Simulation summary

Formula	System	Theory	Remark	Result
neutral complex [RuO(HO₂)(O₂)(OH)(H₂O)] in water	trigonal bipyramidal, triplet, ligand bound by 2 O, protonated at O; ligand, in any protonation state: peroxide	ωB97M-V/SMD//B3LYP-D4 with no outer waters	a ligand is largely a radical, so the oxidation state is only formal	intrinsic atomic orbital partial charge on ruthenium 1.63 e; q_IAO(O₂ ligand) -0.57 e; q_IAO(HO₂ ligand) -0.35 e; IAO charge on the oxo ligand -0.50 e; IAO charge on the hydroxide ligand -0.37 e; aqua ligand charge (IAO) 0.17 e
neutral complex [RuO(HO₂)₂(O₂)(H₂O)] in water	trigonal bipyramidal, triplet, ligand bound by 3 O, protonated at O ×2; ligand, in any protonation state: peroxide	ωB97M-V/SMD//B3LYP-D4 with no outer waters	a ligand is largely a radical, so the oxidation state is only formal	intrinsic atomic orbital partial charge on ruthenium 1.60 e; average charge of one HO₂ ligand from intrinsic atomic orbital analysis -0.35 e; q_IAO(O₂ ligand) -0.56 e; aqua ligand charge (IAO) 0.16 e; IAO charge on the oxo ligand -0.49 e; net atomic charge of the most positive H from IAO population analysis 0.436 e
[Ru(OH)(H₂O)₅]²⁺ complex in water	octahedral, spin multiplicity 2	ωB97M-V/SMD//B3LYP-D4 with no outer waters	-	intrinsic atomic orbital partial charge on ruthenium 1.37 e; average IAO charge per water ligand 0.21 e; IAO charge on the hydroxide ligand -0.44 e; net atomic charge of the most positive H from IAO population analysis 0.451 e; spin population on Ru 0.84
[Ru(OH)(H₂O)₅]⁺ dissolved in water	geometry: octahedral, multiplicity: 1	ωB97M-V/SMD//B3LYP-D4 with no outer waters	-	intrinsic atomic orbital partial charge on ruthenium 0.91 e; average IAO charge per water ligand 0.16 e; IAO charge on the hydroxide ligand -0.69 e; net atomic charge of the most positive H from IAO population analysis 0.433 e
[Ru(C₂H₄NO₂)(H₂O)₄]²⁺ complex in water	octahedral, doublet, ligand bound by 1 amine N and 1 carboxyl O; ligand, in any protonation state: glycinate	ωB97M-V/SMD//B3LYP-D4 with no outer waters	-	intrinsic atomic orbital partial charge on ruthenium 1.35 e; intrinsic atomic orbital charge on the glycinate ligand -0.25 e; average IAO charge per water ligand 0.23 e; net atomic charge of the most positive H from IAO population analysis 0.455 e; spin population on Ru 0.91
aqueous-phase [RuOF₅]−	geometry: octahedral, multiplicity: 1	ωB97M-V/SMD//B3LYP-D4 with no outer waters	a closed shell was kept, though an open one is lower	intrinsic atomic orbital partial charge on ruthenium 2.10 e; IAO atomic charge averaged over the F ligands -0.58 e; IAO charge on the oxo ligand -0.19 e
aqueous [Ru(C6H5O2)(H2O)4]²⁺	octahedral, doublet, ligand bound by 1 phenolic O and 1 phenolic OH, protonated at coordinated phenolic O; ligand, in any protonation state: catecholate	ωB97M-V/SMD//B3LYP-D4 with no outer waters	-	intrinsic atomic orbital partial charge on ruthenium 1.36 e; intrinsic atomic orbital charge on the catecholate ligand -0.26 e; average IAO charge per water ligand 0.23 e; net atomic charge of the most positive H from IAO population analysis 0.455 e; spin population on Ru 0.81
neutral complex [Ru(NO₃)₃(H₂O)₃] in water	octahedral, doublet, ligand bound by 3 O; ligand, in any protonation state: nitrate	ωB97M-V/SMD//B3LYP-D4 with no outer waters	-	intrinsic atomic orbital partial charge on ruthenium 1.37 e; average charge of one NO₃ ligand from intrinsic atomic orbital analysis -0.65 e; average IAO charge per water ligand 0.19 e; net atomic charge of the most positive H from IAO population analysis 0.454 e; spin population on Ru 0.90